Calculated properties

Compound, Symmetry, Case, Functional, Remark, Result
Mg2NiGa3, -, "(010) film, about 8 Å thick (on the ordered crystal's own axes)", LDA, doubtful, DOS within ~0.2 eV of EF 0.389 states/eV per atom
CoNi (10-11), P-3m1, 6.2 Å film, HSE06, "doubtful: the cells may be in different spin or electronic states, so their differences needn't come from the stated change", DOS within ~0.2 eV of EF 0.263 states/eV per atom; spin polarisation near the Fermi level -17.42 %; largest on-site spin moment 2.123 μB
YScSe2 (11-20), R3m, 9.6 Å film, r²SCAN, -, DOS within ~0.2 eV of EF 0.589 states/eV per atom
YIr3, C2/m, "(100) surface, 4.3 Å film", optPBE-vdW, -, DOS within ~0.2 eV of EF 1.162 states/eV per atom
NpOI, P4/nmm, "sheet, 3 layers", rVV10, doubtful, DOS within ~0.2 eV of EF 1.280 states/eV per atom; spin polarisation near the Fermi level 100 %
BaPdP, P-6m2, "(11-20) surface, 4.2 Å film", PBEsol, doubtful, DOS within ~0.2 eV of EF 1.078 states/eV per atom
Mn2Ni4Zn3 (110), C2/m, 9.9 Å film, HSEsol, -, DOS within ~0.2 eV of EF 0.298 states/eV per atom; spin polarisation near the Fermi level -17.34 %; largest on-site spin moment 4.250 μB
Sc6MoAs2 (10-10), P-62m, 18.8 Å film, WC, -, DOS within ~0.2 eV of EF 0.778 states/eV per atom
MoNiB2 (010), P21/m, 4.5 Å film, PBEsol, -, DOS within ~0.2 eV of EF 0.729 states/eV per atom
Nb5CrMn4, P4/mmm, -, AM05, -, DOS within ~0.2 eV of EF 0.592 states/eV per atom; spin polarisation near the Fermi level -10.36 %; largest on-site spin moment 0.422 μB
Hf2RuRh, P4/mmm, -, BLYP, -, DOS within ~0.2 eV of EF 0.763 states/eV per atom; Fermi velocity averaged over the Fermi surface 3.870 10⁵ m/s; Voigt–Reuss–Hill shear modulus 48.31 GPa; Young's modulus (Voigt–Reuss–Hill average) 132.8 GPa; C11 245.4 GPa; C12 132.7 GPa
BaPt2InSn (010), P21/m, 9.3 Å film, r²SCAN+SOC, -, DOS within ~0.2 eV of EF 0.494 states/eV per atom
Ta2Mn (001), I4/mmm, 9.7 Å film, MS-B86bl, -, DOS within ~0.2 eV of EF 0.933 states/eV per atom
TaRh3, P63/mmc, -, optB88-vdW, -, DOS within ~0.2 eV of EF 0.636 states/eV per atom
NiAuSnBi (11-20), P3m1, 4.2 Å film, HSE06, -, DOS within ~0.2 eV of EF 0.445 states/eV per atom
Hf2RuZn, P4/mmm, "(110) surface, 9.1 Å film", PBEsol, doubtful, DOS within ~0.2 eV of EF 0.593 states/eV per atom